| Compound | Symmetry | System | Theory | Remark | E$_{vac}$ − E$_{CBM}$ [eV] |
|---|---|---|---|---|---|
| Al2GeSe | I-42d | (110) surface, 10.1 Å film | r2SCAN | - | 4.42 |
| trigonal Ag$_{2}$TeI$_{6}$ | P$\bar{3}$1m, trigonal | 2D form, 1-layer-thick film | PBEsol+D3(BJ) | - | 4.24 |
| TeAsI | P21/m | sheet, 3 layers | LDA | - | 4.46 |
| monoclinic ordered Cd$_{0.2}$Zn$_{0.8}$Se$_{0.4}$Te$_{0.6}$ | Cm, monoclinic | (010) facet, 4.2-Å-thick slab | vdW-DF2 | - | 3.84 |
| Pb$_{3}$S$_{2}$Br$_{2}$ | - | slab cut parallel to the (001) plane, ca. 8 Å thick, in the ordered crystal's own setting | HSE06 | - | 3.49 |
| orthorhombic BiInS$_{3}$ | Pnma, orthorhombic | (001) facet, 19.5-Å-thick slab | HSE06 | - | 4.01 |
| monoclinic ZnMoF$_{6}$ | C2/m, monoclinic | 2D form, 1-layer-thick film | HSE06+SOC | - | 5.50 |
| monoclinic ordered Sn$_{0.5}$Ge$_{0.5}$S$_{0.5}$Se$_{1.5}$ | Cm, monoclinic | 2D form, 2-layer-thick film | r²SCAN+rVV10 | doubtful | 5.55 |
| TaNb2O6 | P42/mnm | (100) surface, 9.8 Å film | r2SCAN | - | 4.59 |
| tetragonal Na$_{2}$SrCoO$_{4}$ | I$\bar{4}$, tetragonal | (100) facet, 5.7-Å-thick slab | PBEsol | - | 4.15 |
| triclinic V$_{2}$Ti$_{2}$O$_{7}$ | P$\bar{1}$, triclinic | (010) facet, 10.0-Å-thick slab | r2SCAN | - | 5.32 |
| monoclinic RbInP | C2/m, monoclinic | (010) facet, 6.2-Å-thick slab | r2SCAN | - | 2.49 |
| BeZnS2 | - | (11-20) film, about 7 Å thick ({110} on the underlying cubic axes), with Se for the outermost S | HSE03 | - | 2.89 |
| ordered MoS$_{0.5}$Se$_{0.5}$Te | - | $\mathrm{Vac_{Te}}^{×}$ (site 2 of 2) in a sheet, supercell size: 36 atoms | TASK | doubtful | 4.07 |
| NbMo$_{2}$Se$_{6}$ | - | 2D form | HSE06+SOC | - | 5.23 |
| monoclinic Ba$_{2}$AlSiP | P2$_{1}$/m, monoclinic | (010) facet, 17.3-Å-thick slab | HSE06 | - | 2.54 |
| CrSeI | Pmmn | sheet, 2 layers | rVV10 | - | 5.28 |
| monoclinic SrLaCuSe$_{3}$ | P2$_{1}$/m, monoclinic | (010) facet, 6.2-Å-thick slab | SG4 | - | 3.05 |
| orthorhombic CaHOF | Pmn2$_{1}$, orthorhombic | (100) facet, 10.6-Å-thick slab | HSE06 | - | 1.17 |
| HgZn4S3Te2 | Cm | (010) surface, 8.1 Å film | r2SCAN | - | 3.70 |
| orthorhombic Ca$_{2}$MgS$_{3}$ | Immm, orthorhombic | (100) facet, 11.6-Å-thick slab | r²SCAN+D3(BJ) | - | 2.43 |
| tetragonal Cs$_{2}$SnBr$_{4}$I$_{2}$ | I4/mmm, tetragonal | (100) facet, 11.9-Å-thick slab | r2SCAN | - | 5.13 |
| Rb2CaZn2S4 | C2/m | (010) surface, 7.9 Å film | HSE06 | - | 2.42 |
| monoclinic In$_{3}$Ga$_{3}$STe$_{5}$ | Cm, monoclinic | 2D form, 1-layer-thick film | rVV10 | doubtful | 4.23 |